| compound | space group | case | functional | remark | result |
|---|---|---|---|---|---|
| amorphous In-Ga-Zn oxide (In:Ga:Zn = 1:4:1) | - | Ga atom (bonded to 4 O; 3.83 Å from the defect) at interstitial H (charge +1; as a hydroxyl; nearest metals Ga at 2.5 Å, Ga at 2.5 Å, Ga at 2.7 Å, Ga at 2.7 Å and Ga at 2.8 Å) | LAK on r2SCAN geometries | such values missed their lab check; a learned potential made the glass | ⁷¹Ga NMR quadrupolar coupling parameter C_Q 8.6 MHz |
| α-Ga2O3 | R-3c | B substituting for O | HSE06 | this charge state isn't settled | minimum B–O interatomic distance in charge state +5 1.44 Å; distance of the B atom from the lattice site, charge +5 2.31 Å; minimum B–O interatomic distance in charge state +3 1.38 Å; distance of the B atom from the lattice site, charge +3 2.87 Å; minimum B–O interatomic distance in charge state +1 1.50 Å; distance of the B atom from the lattice site, charge +1 2.47 Å |
| α-quartz SiO2(0001) with 9.7 geminal silanols per nm² | - | W atom (in C12H31N4W; bonded to 4 N, and to O of the surface) of reacted W(NtBu)2(NMe2)2 (turned into C12H31N4W (with H from the slab, on O)), coverage 0.70 per nm² | HSE06 ΔSCF on r2SCAN+rVV10 geometries | not checked against measurements; other products may be lower; less sure for a transition metal in a compound | core-level W 4f7/2 binding-energy shift (relative to W bonded to 4 N in gaseous W(NtBu)2(NMe2)2) 0.52 eV |
| elementary step AlHCl2* + * → AlHCl* + Cl* on Cu(111) | - | - | RPBE//rev-vdW-DF2 | this method puts whole depositions too far uphill | reaction energy with each species adsorbed separately 0.38 eV |
| H2O on fluorinated monoclinic ZrO2(001) with F_br at 7.5 nm⁻² | - | coverage 0.93 per nm², intact | ωB97M-V//r2SCAN+rVV10 | not checked against measurements | E_ads (negative for stable adsorption) -1.25 eV |
| gaseous C5Me5 | - | name: pentamethylcyclopentadienyl radical | binary-encounter-Bethe (BEB) theory on Hartree-Fock orbitals with an ωB97M-V threshold | not checked against measurements | total EI cross section (50 eV) 22.4 Å²; total EI cross section (70 eV) 23.8 Å²; total EI cross section (100 eV) 23.2 Å²; total EI cross section (200 eV) 18.3 Å²; total EI cross section (500 eV) 10.7 Å²; total EI cross section (1000 eV) 6.48 Å² |
| adsorbed HfI4 on a bare α-Al2O3 (0001) surface | - | coverage 0.73 per nm², intact | r2SCAN+rVV10 | at best metastable, as a reacted form is lower in r2SCAN+rVV10 | deformation energy of the surface 3.15 eV; adsorbate distortion energy 4.29 eV; interaction term of the adsorption energy, with adsorbate and surface in their deformed geometries -11.48 eV; nonlocal dispersion contribution to the adsorption energy -0.84 eV; change in vibrational zero-point energy (ZPE) due to adsorption 0.03 eV; maximum adsorbate vibrational wavenumber (harmonic approximation) 145 cm^-1 |
| short-circuited IrO2(100)/Pca2_1-Hf0.5Zr0.5O2(001)/IrO2(100) heterostructure with each electrode terminated by its O plane | - | 8 cation planes thick, ordered alloy, rutile IrO2 strained to fit the film, abrupt single-domain model, polarization counted from cubic fluorite, polarized from bottom to top, with one O vacancy in the outermost layer at the top interface, one per 79 Å², neutral cell, planes counted from the interface that the polarization points away from | r2SCAN+rVV10 | not checked against measurements; the film became distorted at an interface | change in band position relative to the Fermi level in cation plane 1 on introducing the defect -0.02 eV; change in band position relative to the Fermi level in cation plane 2 on introducing the defect -0.02 eV; change in band position relative to the Fermi level in cation plane 3 on introducing the defect -0.03 eV; change in band position relative to the Fermi level in cation plane 4 on introducing the defect -0.05 eV; change in band position relative to the Fermi level in cation plane 5 on introducing the defect -0.06 eV; change in band position relative to the Fermi level in cation plane 6 on introducing the defect -0.08 eV |
| gas-phase reaction GeEt4 + NH3 → GeEt3(NH2) + C2H6 | - | - | CCSD(T)//PBE0-D3(BJ) | not checked against measurements | heat of reaction at 298 K (ΔH, negative if exothermic) -22.7 kJ mol⁻¹ |
| planar-constrained hexagonal h-Al0.67Sc0.33N doped with Hf on 6.25% of cation sites and charge-balanced by 2.08% cation vacancies | - | stress-free, one quasi-random Al28Sc16Hf3N48 cell | r2SCAN | not checked against measurements | total energy relative to the wurtzite structure 58.5 meV per formula unit |
| atomic H adsorbed on Si-terminated C54-TiSi2(111) precovered with 10.3 Cl per nm² | - | 1.36 nm² cell | rev-vdW-DF2 | this method missed its lab check on clean surfaces; the surface itself rearranges; the layer rearranges into a lower form than its reference; an adsorbed state may be short-lived; the layer has a lower arrangement that the search missed; may include a further rebuilding of the surface | formation energy with H2(g) as the reference state -0.26 eV; adsorption energy difference from the bare surface (positive if weaker) 0.00 eV |
| H2O2-mediated oxidation of the SiGe model compound Ge(SiH3)(OH)2–H at the Ge–H bond in water | - | 3 further explicit waters, etchant at 1 mol/L, one-step oxidation | ωB97M-V/SMD//B3LYP-D4 | this method missed its lab check; the change with temperature is unreliable; B3LYP-D4 and ωB97M-V disagree, so the saddle may be misplaced; probably too high, as this functional overestimates saddles with a long O-O bond; ωB97M-V's barriers for Ge and SiGe are far above those from measured etch rates | ΔG‡ at 80 °C (maximum rise in G from the reactants or any prior minimum) 172.6 kJ mol⁻¹; log10 of the per-bond transition state theory rate in s⁻¹ at 80 °C in 1 M etchant -12.7 |
| a-InGaZnO4 at a low density of 5.24 g/cm³ | - | O atom (bonded to 1 In, 1 Ga and 1 Zn; 2.72 Å from the defect) at an O vacancy holding one H (charge +1; as H on metal; the missing O was bonded to 1 In and 2 Zn; nearest metals Zn at 1.8 Å, In at 2.2 Å, Zn at 2.9 Å, Ga at 3.1 Å and Ga at 3.2 Å) | LAK on r2SCAN geometries | such values missed their lab check; a learned potential made the glass | ¹⁷O quadrupole coupling C_Q (eQV_zz/h) 2.85 MHz |
| Mo(CO)6* → Mo(CO)5* + CO* on the Si-terminated (10-11) surface of hexagonal MoSi2 | - | - | RPBE//rev-vdW-DF2 | this method puts whole depositions too far uphill; the surface itself rearranges | reaction energy with each species adsorbed separately 0.26 eV |
| BPSG (Si28B6P4O75 model, Si:B:P = 14:3:2) | - | reaction B-O + HF → B-F + H-O of one molecule with one B-O bond, at one 1.36 Å bond picked as typical, with the attacked B bonded to 3 O, and the leaving O to 1 B and 1 Si at an angle of 127° to the bond, in the product | r2SCAN+rVV10 | the glass is a bond-switching model; the attacked bond doesn't fully break | QTAIM charge of the attacked B center 2.46 e; AIM charge on the departing oxygen atom -1.49 e; atoms-in-molecules (AIM) net charge of the molecule's fluorine -0.86 e; partial charge (Bader) on the transferred H 0.69 e |
| the gas-phase dissociation GaCl2(OCH2CF3) → GaCl(OCH2CF3) + Cl | - | - | ωB97M-V//ωB97X-D3(BJ) | not checked against measurements | dissociation energy at 0 K 4.22 eV |
| a free-standing (001) film of 6 cation layers cut from tetragonal (P42/nmc) Hf0.5Zr0.5O2 | - | indexed on a 3.6 × 3.6 × 5.2 Å cell, Hf and Zr in alternate planes, with 4 H2O taken up on each face per 26 Å² cell | PBEsol on r2SCAN+rVV10 geometries | not checked against measurements; the film left that phase as it relaxed, and what it became depends on the search; some molecules are loosely bound and turn easily; sensitive to the arrangement of H | abs(E_vac(top face) − E_vac(bottom face)) 0.00 eV |
| the gas-phase dissociative electron attachment e⁻ + n-C3F7OCF=CF2 → CF3CFCF2OCFCF2 + F⁻ | - | parent molecule: perfluoro(propyl vinyl ether) | B2GP-PLYP-D3(BJ)//ωB97X-D3(BJ) | not checked against measurements | thermochemical threshold E_th(0 K) 1.53 eV |
| a-In2O3 | - | In atom (neighbours O at 2.11, 2.14, 2.20, 2.20 and 2.23 Å; H at 1.90 Å; nearest metal In at 3.11 Å; 1.9 Å from the defect) at interstitial H (charge -1; as H on metal; nearest metals In at 1.9 Å, In at 2.0 Å, In at 2.8 Å, In at 2.8 Å and In at 3.3 Å) | HSE06 ΔSCF on r2SCAN geometries | not checked against measurements; a learned potential made the glass; usually not the lowest form at this charge; without the cell's charged background, about 0.2 eV higher per unit of positive charge | In 3d XPS binding energy shift vs. the mean over In atoms in the defect-free film -0.41 eV |
| amorphous In-Ga-Zn oxide (In:Ga:Zn = 4:2:3) | - | O atom (neighbours Ga at 1.82 Å (which has 3 O), Zn at 1.98 Å (4 O), In at 2.11 Å (5 O); 3.37 Å from the defect) at an O vacancy (charge +1; the missing O was bonded to 1 In, 1 Ga and 1 Zn; nearest metals Ga at 1.9 Å, Zn at 2.3 Å, In at 2.6 Å, Zn at 3.0 Å and In at 3.5 Å) | HSE06 on r2SCAN geometries | not checked against measurements; a learned potential made the glass; it may ionize in a larger cell; this form is never the stable one in HSE06 | ¹⁷O Fermi contact term -46.0 MHz; smallest-magnitude principal value of the ¹⁷O hyperfine tensor -34.5 MHz; intermediate-magnitude principal value of the ¹⁷O hyperfine tensor -34.6 MHz; largest-magnitude principal value of the ¹⁷O hyperfine tensor -68.9 MHz |
| isolated neutral Cl–Y atom pair | - | lowest electronic state found, spin-unrestricted | scalar-relativistic Hartree-Fock | unlike r2SCAN's | difference between the numbers of majority- and minority-spin electrons at 0.25 Å 2; difference between the numbers of majority- and minority-spin electrons at 0.3 Å 2; difference between the numbers of majority- and minority-spin electrons at 0.35 Å 2; difference between the numbers of majority- and minority-spin electrons at 0.9 Å 2; difference between the numbers of majority- and minority-spin electrons at 1.1 Å 4; difference between the numbers of majority- and minority-spin electrons at 1.3 Å 0.00 |
| SiH3 adspecies on the Si-terminated (011) surface of IrSi (cell axes b < a < c) | - | - | RPBE//rev-vdW-DF2 | the same calculation in rev-vdW-DF2 missed its lab check; some starts fell apart, so it may be short-lived | E_f (vs. SiH4(g), H2(g)) -0.90 eV |
| MgO | Fm-3m | in shear on (110) along [1-10], other stresses relaxed | r2SCAN | - | normal strain ε_n across the shear plane at γ = 1.4% 0.0 %; normal strain ε_n across the shear plane at γ = 3.5% 0.1 %; normal strain ε_n across the shear plane at γ = 7% 0.5 %; normal strain ε_n across the shear plane at γ = 10.5% 1.2 %; normal strain ε_n across the shear plane at γ = 14% 2.0 % |
| amorphous Ga-Zn oxide (Ga:Zn = 1:1) | - | O atom (bonded to 1 Ga and 3 Zn at 1.90 to 2.22 Å), defect-free, quenched sample 1 | HSE06 on r2SCAN geometries | such values missed their lab check; a learned potential made the glass | ¹⁷O quadrupole coupling C_Q (eQV_zz/h) -3.45 MHz |
| CH3CH* on Al/Ni-terminated NiAl(110) | - | - | RPBE//rev-vdW-DF2 | the same calculation in rev-vdW-DF2 missed its lab check | E_f (vs. CH4(g), H2(g)) 2.89 eV |
| gaseous SnHCl⁺ | - | doublet, rearranged, cation of: chlorohydridotin | ωB97X-D3(BJ) | - | Sn–H distance 3.247 Å; Sn–Cl distance 2.700 Å; Cl–Sn–H angle 23 degrees |
| the gas-phase dissociative electron attachment e⁻ + ScBr3 → ScBr2 + Br⁻ | - | - | ωB97M-V//ωB97X-D3(BJ) | not checked against measurements; unsure, as CCSD(T) disagrees | thermochemical threshold E_th(0 K) 1.01 eV |
| amorphous TiO2 with 4.1 OH/nm² | - | inhibitor layer of acetic acid (bound by AcOH + OH* → C2H3O2* + H2O), 1.46 nm² cell | rev-vdW-DF2//r2SCAN+rVV10 | r2SCAN+rVV10 missed its lab check on layers' densities and losses; one patch of a glass that a learned potential made | ΔE per molecule added, θ = 0 → 0.7 nm⁻² -0.64 eV; ΔE per molecule added, θ = 0.7 → 1.4 nm⁻² -0.30 eV; ΔE per molecule added, θ = 1.4 → 2 nm⁻² -0.09 eV; ΔE per molecule added, θ = 2 → 2.7 nm⁻² -0.11 eV; ΔE per molecule added, θ = 2.7 → 3.4 nm⁻² -0.03 eV; ΔE per molecule added, θ = 3.4 → 4.1 nm⁻² 0.06 eV |
| fluorinated (110) face of rutile-phase SnO2 carrying 9.3 fluorine atoms per square nanometer | - | reaction Sn(acac)2* + 2 F* → Sn vacancy + SnF2(acac)2(g) at a top Sn atom (originally bonded to 5 O and 1 F), 1.29 nm² cell | RPBE//r2SCAN+rVV10 | not checked against measurements; a state may be metastable; sensitive to the slab's thickness | etch product desorption energy -1.02 eV |
| Rh | Fm-3m | Ga on Rh's site | PBEsol | this method missed its lab check | defect relaxation volume 0.3 Å³; formation energy sensitivity to equibiaxial tensile strain in the (111) plane, ∂E_form/∂ε -9 meV/%; slope of defect formation energy vs. axial tensile strain, uniaxial stress in the [100] direction -2 meV/% |
| the gas-phase reaction Zr(NMe2)3(OSiH3) → Zr(NMe2)3 + OSiH3 | - | - | PBE0-D3(BJ) | not checked against measurements | ΔH_diss(298 K) of the bond 545.0 kJ mol⁻¹; reaction entropy at 298 K and 1 bar 161 J/(mol K) |
| amorphous In-Ga oxide (In:Ga = 1:5) | - | O atom (bonded to 1 In and 2 Ga; 2.83 Å from the defect) at an O vacancy holding one H (charge -1; as H on metal; the missing O was bonded to 3 Ga; nearest metals Ga at 1.6 Å, In at 1.8 Å, Ga at 2.1 Å, Ga at 3.1 Å and Ga at 3.4 Å) | r2SCAN | such values missed their lab check; a learned potential made the glass; metals trap two of the electrons, and in HSE06 such forms are almost never as stable as charge +1 | ¹⁷O quadrupole coupling C_Q (eQV_zz/h) -6.11 MHz; asymmetry η_Q of the quadrupole coupling tensor 0.20 |